First-principles data

* AgCuNiSn [F-43m]: DFT (PBEsol) (remark: without LO-TO splitting) highest Γ-point phonon frequency 189 cm⁻¹